Calculated properties

r²SCAN + T-matrix and Boltzmann transport predicts that Si_{Zn} in ZnTe (charge state 0, off-center Si resembling a vacancy-interstitial pair, defect density 1e20 cm⁻³) (remark: this method missed its lab check) has a suppression of the phonon thermal conductivity at 300 K of 44 % and a defect contribution to the thermal resistivity at 300 K of 44 m K/kW.
HSE06 (partly with r²SCAN force constants) + T-matrix and Boltzmann transport predicts that Ca_{C} in 4H-SiC (space group P6_3mc, #186) (4H, h-site C, charge +3, 1 unpaired electron, Ca off-site, no free-carrier scattering, 1×10²⁰ cm⁻³, direction-averaged) (remark: the same calculation in r2SCAN missed its lab check on dopants that give free carriers; the defect's scattering is probably a little low; leaves out scattering by the defect's spin or reorientation; may not be converged in the phonon mesh; rough, as its electronic state depends on the k-points) has a suppression of the phonon thermal conductivity at 300 K of 74 % and a defect contribution to the thermal resistivity at 300 K of 6.0 m K/kW.
PBEsol (partly with r²SCAN force constants) + T-matrix and Boltzmann transport predicts that La_{Al} in zinc-blende AlP (space group F-43m, #216) (with 1 × 10²⁰ cm⁻³ of charge-neutral defects) (remark: the same calculation in r2SCAN missed its lab check; from a small supercell, whose images affect the defect strongly) has a suppression of the phonon thermal conductivity at 300 K of 62 % and a defect contribution to the thermal resistivity at 300 K of 20 m K/kW.
r²SCAN + T-matrix and Boltzmann transport predicts that B_{O} in cubic In2O3 (1×10²⁰ cm⁻³ defects in the +5 charge state, B displaced on relaxation into an interstitial–vacancy-like pair, without phonon–carrier scattering) (remark: this method missed its lab check on dopants that give free carriers; the defect's scattering is probably a little low) has a suppression of the phonon thermal conductivity at 300 K of 36 % and a defect contribution to the thermal resistivity at 300 K of 42 m K/kW.